Formula, Space group, Case, Theory, Remark, Result
zinc-blende GaSb, F-43m, "vacancy on Sb's site, charge +1", PBEsol, "from a small supercell, whose images affect the defect strongly; a lower structure may have been missed; this charge state may not be the stable one", minimum vacancy-to-gallium distance d_min 2.07 Å; distance of the 2nd closest Ga atom from the vacancy site 2.08 Å; Ga–vacancy separation for the 3rd to 4th closest Ga atoms 3.15 Å
bare C54-TiSi2(001), -, "Cl atom (in Cl4Ta; bonded to Ta, and to Ti of the surface; Cl-Ta 2.53 Å, Cl-surface Ti 2.90 Å) of reacted TaCl5 (split into Cl4Ta (on Si and Ti) and Cl (on Ti)), coverage 0.64 per nm²", r²SCAN ΔSCF on r²SCAN+rVV10 geometries, "not checked against measurements; the thin slab distorts; the surface is metastable, as it has a lower form; other products may be lower", "ΔE_B(Cl 2p3/2) + Φ(adsorbate-free surface), relative to the average over 5 Cl bonded to Ta in gaseous TaCl5 -3.38 eV; initial-state part of the Cl 2p3/2 shift (relative to Cl bonded to Ta in gaseous TaCl5, a mean over 5 such atoms, after adding the adsorbate-free surface's work function) -1.17 eV; final-state (screening) part of the Cl 2p3/2 shift (relative to Cl bonded to Ta in gaseous TaCl5, a mean over 5 such atoms, after adding the adsorbate-free surface's work function) -2.21 eV"
GaP (F-43m) with Cd replacing 3.12% of the Ga atoms (7.7×10²⁰ cm⁻³), -, "periodic charge-neutral doping, pristine r2SCAN lattice constants, SOC not included", TASK on r²SCAN geometries, the same calculation in HSE06 missed its lab check, optical effective mass of the undoped host at the same hole concentration in the rigid-band approximation 0.436 mₑ; unscreened plasmon energy of the undoped host at matched hole density in the rigid-band approximation (RBA) 1.56 eV
"H-loss step CH2CCHCCH2* → CH2CCCCH2* + H* on the ScSi(010) slab (Sc/Si-terminated, bulk cell edges c < a < b)", -, -, harmonic transition-state theory on optB88-vdW//rev-vdW-DF2, the same calculation in rev-vdW-DF2 missed its lab check on barriers, "log10 k_f(200 °C) in s⁻¹ 0.5; log10 k_f(300 °C) in s⁻¹ 2.8; log10 k_f(400 °C) in s⁻¹ 4.4; 300 °C reverse rate constant per site at unit coverages, log10(k/s⁻¹) 1.7"
ionization equilibrium [TeO(HO2)2(OH)3]⁻ ⇌ H⁺ + [TeO2(HO2)2(OH)2]²⁻ in water, -, "ligand, in any protonation state: peroxide", PBE0-D3(BJ)/SMD//B3LYP-D4 with 12 explicit outer waters, the same calculation in ωB97M-V/SMD missed its lab check; the method's mean absolute error on like measurements is 2.2 log units, −log₁₀ K_a (T = 25 °C) 8.4
amorphous In-Ga-Zn-O (In:Ga:Zn = 10:1:1), -, "O atom (bonded to 4 In; 2.74 Å from the defect) at an O vacancy (charge 0; the missing O was bonded to 4 In; nearest metals In at 1.7 Å, In at 2.0 Å, In at 2.5 Å, In at 2.9 Å and Zn at 3.7 Å)", LAK on r²SCAN geometries, such values missed their lab check; a learned potential made the glass, oxygen-17 quadrupolar coupling C_Q 3.26 MHz
Si3H8* → SiH3SiHSiH3* + H* step on CsCl-type RuSi(110) with Ru/Si termination and a PF3 precoverage of 3.1 nm⁻², -, 0.97 nm² surface supercell, harmonic transition-state theory on rev-vdW-DF2, this method missed its lab check on clean surfaces' barriers; an adsorbate has partly split; an adsorbed state may be short-lived, "300 °C reverse rate constant per site at unit coverages, log10(k/s⁻¹) 6.6"
reactant complex of the gas-phase oxidative addition Ru(CH3)Cp(CO) + CH3OH → RuH(CH3O)(CH3)Cp(CO), -, spin multiplicity 1, ωB97M-V//ωB97X-D3(BJ), not checked against measurements, ΔH(298 K) relative to separated reactants -77.4 kJ/mol
wurtzite GaN, -, "substitutional Be impurity at the Ga site adjacent to a substitutional Zn impurity at the Ga site (BeGa–ZnGa), total magnetic moment 1 μB for q = +1 and 0 μB for q = 0", DD-r²SCAN, one charge is never the lowest (negative U), mass-weighted structural difference ΔQ = (Σ m_i ΔR_i²)^½ between charge states +1 and 0 2.01 amu^½ Å; largest atomic displacement between the +1 and 0 charge states 0.18 Å
decomposition of *Al(CH3)2Cl to *Al(CH3)Cl and *CH3 over Al-terminated θ-CuAl2(001) already covered by 6.8 I adatoms per nm², -, 1.46 nm² surface supercell, harmonic transition-state theory on RPBE//rev-vdW-DF2, "the saddle has no imaginary mode on a rigid slab; the surface itself rearranges; the layer rearranges into a higher form than its reference, and a lower one may exist; may be too fast, as any rise to the separated fragments isn't counted", "log10 k_f(200 °C) in s⁻¹ -13.8; log10 k_f(300 °C) in s⁻¹ -9.6; log10 k_f(400 °C) in s⁻¹ -6.6; log10 of the reactive sticking coefficient at 300 °C, neglecting site blocking by the layer -27.6"
R3m γ-InSe with 3.12% Si_In (Si concentration 5.3×10²⁰ cm⁻³), -, "bulk, supercell with neutral dopants, site next to 3 Se and 1 In in the upper (+z) half-layer, fixed undoped r2SCAN+rVV10 lattice, Wyckoff site symmetry 3m, spin-orbit coupling omitted", TASK on r²SCAN+rVV10 geometries, "the same calculation in HSE06 missed its lab check; another form is close in energy, and other methods may prefer it", calculated band-gap change ΔE_g for jellium electron doping of the pure host to the same carrier concentration -0.018 eV
β-Si3N4(0001) with surface densities of 6.0 NH2/nm² and 6.0 NH/nm², -, "etch step (*N)2(*NH)Si(NH2) + HF(g) + NH3(g) → (*N)(*NH)SiF(NH2) + *NH + NH3(g) (HF breaking the Si-N back bond (to *N), with NH3 as the proton's relay), surface unit cell of 1.50 nm²", ωB97M-V//r²SCAN+rVV10, r2SCAN+rVV10 missed its lab check on barriers, "E_a,rev (from an intermediate) 0.34 eV"
amorphous In-Ga-Zn oxide (In:Ga:Zn = 3:2:1), -, "In atom (bonded to 5 O and 1 H; to 6 O without the defect; 2.24 Å from the defect) at an O vacancy holding one H (charge +1; as H on metal; the missing O was bonded to 4 In; nearest metals In at 2.0 Å, In at 2.2 Å, In at 2.2 Å, In at 2.3 Å and Ga at 3.3 Å)", HSE06 on r²SCAN geometries, "such values missed their lab check, which had only other elements; a learned potential made the glass", C_Q (e²qQ/h) of ¹¹⁵In 351 MHz
zinc-blende SiGe, "F-43m, no. 216", "substitutional Fe impurity at the Si site (FeSi), atomically ordered alloy, global-minimum geometry for each charge state q", r2SCAN, not checked against measurements, "defect relaxation volume in charge state -1 at E_F = E_VBM 2.8 Å^3; relaxation volume ΔV_rel of the -1 charge state, Fermi energy at the conduction band edge 5.6 Å^3; dE_f/dε_∥ ((001) biaxial strain, tension positive, charge state -1, E_F = E_VBM) -19 meV/%; formation energy change per unit tensile strain under [110] uniaxial stress, q = -1, E_F at the valence band maximum -9 meV/%"
reaction AlH3(N(CH3)3)* → AlH3* + N(CH3)3* on Al-terminated Al3Ti(110) precovered with 7.1 CH3 per nm², -, 1.4 nm² surface supercell, harmonic transition-state theory on RPBE//rev-vdW-DF2, "the layer has a lower arrangement that the search missed; the search may have missed a lower arrangement of the layer; the layer is metastable; may be too fast, as any rise to the separated fragments isn't counted", "log10 of the reactive sticking coefficient at 300 °C, neglecting site blocking by the layer -13.4"
a-GaZnO (Ga:Zn = 1:2), -, "Ga atom (bonded to 5 O; to 6 O without the defect; 2.59 Å from the defect) at interstitial H (charge -1; as a hydroxyl; nearest metals Ga at 2.4 Å, Ga at 2.6 Å, Zn at 2.6 Å, Zn at 2.8 Å and Zn at 3.0 Å)", LAK on r²SCAN geometries, "such values missed their lab check; a learned potential made the glass; metals trap two of the electrons, and in HSE06 such forms are almost never as stable as charge +1", ⁷¹Ga quadrupole coupling constant (C_Q) 12.4 MHz
amorphous In-Ga-Zn oxide (In:Ga:Zn = 1:4:1), -, "Ga atom (neighbours O at 1.87, 1.87, 1.89, 2.00 and 2.26 Å; nearest metal Ga at 3.09 Å; 4.48 Å from the defect) at an O vacancy with one H 2.3 Å away (charge 0; as H on metal; the missing O was bonded to 1 In and 2 Ga; the metals nearest to the vacant site are Ga at 1.7 Å, Ga at 2.0 Å, In at 2.2 Å, Zn at 3.1 Å and Ga at 3.2 Å)", LAK on r²SCAN geometries, not checked against measurements; a learned potential made the glass; the isotropic part lacks core polarization; this form is never the stable one in HSE06, isotropic ⁶⁹Ga hyperfine interaction A_iso 85.1 MHz; ⁶⁹Ga principal hyperfine coupling (smallest in magnitude) 82.5 MHz; intermediate-magnitude ⁶⁹Ga A-tensor principal component 83.0 MHz; largest-magnitude principal component of the gallium-69 hyperfine interaction 89.7 MHz
rock-salt MgO, -, "As at an interstitial site (As_i), defect charge -1, concentration 1e20 cm⁻³, carrier-phonon scattering not included", PBEsol (partly with r²SCAN force constants) + T-matrix and Boltzmann transport, the same calculation in r2SCAN missed its lab check on dopants that give free carriers; the defect's scattering is probably a little low, lattice thermal conductivity κ_L at 200 K 36.2 W/(m·K); lattice thermal conductivity κ_L at 400 K 23.5 W/(m·K); lattice thermal conductivity κ_L at 600 K 16.9 W/(m·K)
F-terminated monoclinic HfO2(001) (7.6 bridging F/nm²), -, "Mo atom (in F5Mo; bonded to 5 F, and to O of the surface) of reacted MoF6 (split into F5Mo (on Hf and O) and F (on Hf)), at a coverage of 0.95/nm²", r²SCAN on r²SCAN+rVV10 geometries, "one of several forms of this termination; the surface is metastable, as it has a lower form; other products may be lower; less sure, as electrons probably drifted into a level that the hole pulls down", "Mo Bader charge (core-hole state, incl. hole charge) 2.81 e; gain in QTAIM electron population of the adsorbate due to the core hole (exaggerates the charge transfer) 0.66"
Rh, "Fm-3m, no. 225", "cleavage along a (111) plane doped with Re at Rh sites, 4.0 Re atoms/nm² (1 per 4 primitive surface cells), charge-neutral supercell, cleaved between atomic layers 2.19 Å apart", r²SCAN+rVV10 on r²SCAN geometries, not checked against measurements; r2SCAN probably overstates the clean faces' magnetism, relaxed work of separation W_sep (both surfaces combined) 5.65 J m-2
oxygen vacancy in amorphous indium–gallium–tin oxide (In:Ga:Sn atomic ratio 1:1:1), -, "site average, E_F at the conduction-band edge, referenced to ½O2", HSE06, "a learned potential made the glass; not checked against measurements; some of its traps are shallow in r2SCAN, and may ionise in a larger cell", energy of formation for charge state 0 3.08 eV
"zinc-blende ZnS(110) with mixed molecular and dissociated H2S, one per top Zn, one third as SH and H", -, "F atom (in F5W; bonded to W; F-W 1.88 Å) of the adsorbed product of the step S-H* + WF6 → S-WF5* + HF, at a coverage of 0.82/nm²", r²SCAN ΔSCF on r²SCAN+rVV10 geometries, "not checked against measurements; the surface is metastable, as it has a lower form; the product may have lower forms; less sure, as electrons probably drifted into a level that the hole pulls down", "F 1s BE shift (reference: F attached to W in WF6 vapor) -4.25 eV; F 1s BE shift due to final-state effects, referenced to F bound to W in WF6 vapor -1.96 eV"
h-BN, P63/mmc, "N on B's site next to O on N's site, at the measured lattice, charge -1, Cs symmetry, atom: the defect's O, with 2 B as neighbours", RPBE, -, Einstein wavenumber ν̃_E in the stiffest direction with the remaining atoms held fixed 912 cm⁻¹
RhAl, "Pm-3m, no. 221", "substitutional Mn impurity at the Al site (MnAl), chemical potentials bounded by the elemental phases or spontaneous vacancy formation, competing compounds not considered", RPBE on r²SCAN geometries, not checked against measurements, "Mn impurity formation energy in the Rh-rich limit, referenced to bulk Mn -0.74 eV; Mn impurity formation energy in the Al-rich limit, referenced to bulk Mn 0.85 eV"
polar Pca2₁ phase of HfO2 with 6.25 cat.% Y and compensating vacancies on 1.56% of O sites, -, "in-plane lattice fixed to the polar phase's (001) plane at 0% biaxial strain, most stable orientation of this phase, one Hf30Y2O63 special quasirandom structure", r²SCAN+rVV10, -, average QTAIM atomic charge of Y 2.24 e; average QTAIM atomic charge of Hf 2.73 e; average QTAIM atomic charge of O -1.37 e
ScAl, "Pm-3m, no. 221", "platinum impurity atoms dissolved, chemical potentials bounded by the elemental phases or spontaneous vacancy formation, competing compounds not considered", r2SCAN, this method missed its lab check; may not be converged with the cell's size; this route is in doubt, "equilibrium activation energy Q for diffusion via Sc vacancies in the Sc-rich limit, measured from its lowest-energy site 3.83 eV; equilibrium E_a for Sc-vacancy-assisted diffusion from the ground-state site, Al-rich 1.22 eV"
"*NH3 → *NH2 + *H on NH*-precovered Mo(321), 14.4 NH* nm⁻²", -, 1.11 nm² surface supercell, rev-vdW-DF2, this method missed its lab check on clean surfaces' barriers; the search may have missed a lower arrangement of the layer; any barrier to entering the layer is left out, saddle-point energy with respect to the gaseous reactant -0.24 eV
"Sn-doped m-HfO2 (P21/c), 6.25 cat% Sn", -, "in-plane lattice fixed to the polar phase's (001) plane at 0% biaxial strain, most stable orientation of this phase, one Hf30Sn2O64 special quasirandom structure", HSE06 on r²SCAN+rVV10 geometries, not checked against measurements, relative energy with respect to the ferroelectric Pca2_1 film -52.2 meV per formula unit
β-Ga2O3, C2/m, "Hf on Ga's site next to a vacancy of Ga, charge 0, spin 1, on the Ga site with 4 O at a mean 1.84 Å and the Ga site with 4 O at a mean 1.84 Å, about C2h symmetry, nucleus: Hf with 6 O at 2.06 Å, part of the defect, 3.68 Å from the atom with the most spin", HSE06, the isotropic part lacks core polarization, isotropic component of the ¹⁷⁷Hf hyperfine tensor -0.46 MHz; dipolar ¹⁷⁷Hf hyperfine coupling constant T (A∥ = a_iso + 2T) 0.06 MHz
entrance-channel complex of the gas-phase Rh(CH2CHCH2)3 + Zn(C2H5)2 → Rh(CH2CHCH2)2(C2H5) + Zn(CH2CHCH2)(C2H5) exchange reaction, -, spin multiplicity 1, ωB97X-D3(BJ), -, Zn–C separation for the bond created by the reaction 2.72 Å; Zn-C MBO (bond formed on reaction) 0.13
α-Al2O3, R-3c, "C on O's site next to Si on Al's site, charge +1, C1 symmetry, local vibrational mode: the only one, shared by the defect's C and Si", RPBE at r²SCAN's lattice, "its lab check passed, but had no case like this", ω_harm 945 cm⁻¹
single Ru atom adsorbed on monolayer 1T-HfSe2, -, -, r²SCAN+rVV10, -, "minimum adatom–Se distance at the TS of the lowest-barrier hop 2.38 Å; transition-state height above the clean surface's topmost atom, for the lowest-barrier hop 0.10 Å; Bader charge at the transition state of the lowest-barrier hop -0.16 e; magnitude of the adatom's Hirshfeld spin moment at the transition state of the lowest-barrier hop 0.00 μ_B"